[r²SCAN-D4//ωB97X-D3(BJ)] the gas-phase dissociative electron attachment e⁻ + GaH3(CO) → GaH2(CO)⁻ + H (remark: not checked against measurements): 0 K thermochemical limit for the reaction = 1.69 eV